Computed values

[r²SCAN] wurtzite GaN (P63mc), Si on Ga's site next to interstitial N, charge 0, Cs symmetry, local vibrational mode: the 2nd highest of 11: ν_harm(¹⁵N) − ν_harm(¹⁴N) for isotopic substitution of the defect N = -19.3 cm^-1, harmonic vibrational frequency shift on substituting ³⁰Si for the defect's ²⁸Si = -3.7 cm^-1, harmonic isotopic shift on substituting ¹⁵N for ¹⁴N at a site 1.45 Å from the defect's N = -7.5 cm^-1
[r²SCAN] α-quartz O₂Si, oxygen–tin defect pair (Oᵢ–Sn_Si), charge 0, C1 symmetry, local vibrational mode: the only one, in a phonon gap (remark: its lab check passed, but had no case like this): ν_harm(¹⁸O) − ν_harm(¹⁶O) for isotopic substitution of the defect O = -11.1 cm^-1, change in harmonic vibrational wavenumber when one ¹⁶O located 1.51 Å from the defect's oxygen is replaced by ¹⁸O = -27.2 cm^-1
[r²SCAN] alpha-Al₂O₃ (R3̄c), hydrogen–zinc defect pair (Hᵢ–Zn_Al), charge 0, C1 symmetry, local vibrational mode: the highest of 3, mainly a stretch of O-H (remark: rough, as the stretch pulls hard on its neighbours): H→D isotope shift of the defect's harmonic vibrational frequency = -864.6 cm^-1, H/D wavenumber ratio in the harmonic approximation on deuteration of the defect = 1.371, change in harmonic vibrational frequency on ¹⁸O labelling of one ¹⁶O lying 0.99 Å from the H of the defect = -10.8 cm^-1
[r²SCAN] diamond cubic Si (Fd3̄m), fluorine–carbon defect pair (Fᵢ–Cᵢ), charge -1, Cs symmetry, local vibrational mode: the 2nd highest of 3 found about its light atoms (remark: further local modes may be missing): harmonic isotope shift ν(¹³C) − ν(¹²C) for substitution of the defect C atom = -27.6 cm^-1, ²⁸Si→³⁰Si isotope shift of the harmonic frequency for one Si atom 1.66 Å from the defect's F = -5.7 cm^-1
[r²SCAN] 4H-CSi, nitrogen–nitrogen defect pair (Nᵢ–Nᵢ), 4H polytype, charge -2, Cs symmetry, local vibrational mode: the 3rd highest of 6 found about its light atoms, shared by the defect's N and N (remark: further local modes may be missing): ¹⁴N → ¹⁵N isotope shift of the harmonic frequency with both defect N atoms substituted = -19.2 cm^-1, harmonic wavenumber shift on replacing ¹²C with ¹³C at a neighboring site 1.44 Å from the defect N atom = -13.0 cm^-1
[r²SCAN] m-HfO₂, oxygen–oxygen defect pair (Oᵢ–Oᵢ), charge +1, at a 3-fold site of O, C1 symmetry, local vibrational mode: the highest of 2 (remark: its lab check passed, but had no case like this): harmonic wavenumber shift Δν̃ of the doubly ¹⁸O-labeled defect relative to the ¹⁶O/¹⁶O defect = -23.7 cm^-1
[r²SCAN] monoclinic GaInO₄Zn (P2/m), gallium-site silicon (Si_Ga), Ga and Zn ordered in rows, charge +1, Cs symmetry, local vibrational mode: the highest of 4, mainly a stretch of O-Si (remark: its lab check passed, but had no case like this): harmonic vibrational frequency shift on substituting ³⁰Si for the defect's ²⁸Si = -12.3 cm^-1, change in harmonic vibrational frequency on ¹⁸O labelling of one ¹⁶O lying 1.64 Å from the Si of the defect = -23.6 cm^-1
[r²SCAN] diamond-cubic Ge, oxygen interstitial defect (Oᵢ), at the measured lattice, charge 0, C1 but nearly C2 symmetry, local vibrational mode: the 2nd highest of 2: ν_harm(¹⁸O) − ν_harm(¹⁶O) for isotopic substitution of the defect O = -12.9 cm^-1
[r²SCAN] monoclinic HfO₄Zr (Pc), hydrogen–fluorine defect pair (Hᵢ–F_O), polar orthorhombic phase, Hf and Zr in alternate (001) planes, charge -2, at a 3-fold site of O, C1 symmetry, local vibrational mode: the highest of 3: H→D isotope shift of the defect's harmonic vibrational frequency = -490.5 cm^-1, H/D wavenumber ratio in the harmonic approximation on deuteration of the defect = 1.403